Computed values

crystal; symmetry; case; theory; remark; result
tetragonal Nb3Al; P4/mmm, No. 123; -; TM; -; volume 17.3 Å³/atom
Ga2Al3P2As3; R3m; on the lattice of In2Al3P2As3; HSE06; -; computed band gap 1.62 eV
monoclinic Ca4Cl5F3; Pm, No. 6; -; PET-MAD-S 1.6 (machine-learned potential); doubtful: the cell and its end members may not have kept one structure; energy of mixing from CaF2 and CaCl2 in the Pnma structure 35.33 meV/atom
Cu3BiSe4; I-42m; -; HSE06; -; energy of formation -0.23 eV/atom
tetragonal Nb8Cu2AlIn; P422, No. 89; -; SCAN; doubtful: it includes the strain energy of another functional's geometry; energy of mixing from Nb4CuIn and Nb4CuAl in the I422 structure -10.02 meV/atom
gamma-TiCu; P4/nmm; +1.2% biaxial strain in the (100) plane; PET-OMAD-S (machine-learned potential); -; lowest optical phonon at the zone centre (negative if imaginary) 173.8 cm⁻¹
Ba4PI4Br; C2/m; +0.8% biaxial strain in the (100) plane; PET-OMat-S (machine-learned potential); -; "energy relative to the unstrained cell 0.581 meV/atom; mean in-plane stress, positive in tension 0.236 GPa"
As4S3O; P1; -; HSE06+D3(BJ); -; computed smallest direct gap 1.275 eV
monoclinic Ti2Pt3; C2/m, No. 12; -; HSE06; -; density of states within about 0.2 eV of the Fermi level 0.622 states/eV per atom
Rb2Na2SeTe; P4mm; -; r2SCAN; -; "lattice constant a 5.025 Å; lattice constant c 8.139 Å; density 3.421 g/cm³; mean distance to the nearest neighbour 3.204 Å; mean distance from Rb to its 9 nearest neighbours 3.739 Å"
cubic Cu2Sb; Fm-3m, No. 225; -; PBEsol; -; "density of states within about 0.2 eV of the Fermi level 0.360 states/eV per atom; mean Fermi velocity 9.358 10⁵ m/s"
HfTi2O6; Cm; -; MACE-MPA-0 (machine-learned potential); -; lowest optical phonon at the zone centre (negative if imaginary) -143.6 cm⁻¹
tetragonal PdZn3; I4/mmm, No. 139; -; HSE03+SOC; -; "density of states within about 0.2 eV of the Fermi level 0.203 states/eV per atom; mean Fermi velocity 10.93 10⁵ m/s"
CuIn2AsSe2; I-4m2; -3% biaxial strain in the (001) plane; HSE06; -; "computed smallest direct gap 0.597 eV; energy relative to the unstrained cell 11.35 meV/atom; mean in-plane stress, positive in tension -2.385 GPa"
orthorhombic PbLaAgSeTe2; Cmcm, No. 63; -; PBEsol; -; "hole mass (harmonic mean over directions) 0.554 m_e; shear modulus (Hill average) 16.05 GPa; Young's modulus (Hill average) 43.31 GPa; Poisson's ratio (Hill average) 0.349; longitudinal speed of sound in a polycrystal 3.021 km/s"
orthorhombic BaAlGaPo4; I222, No. 23; -; HSE06; -; volume 38.2 Å³/atom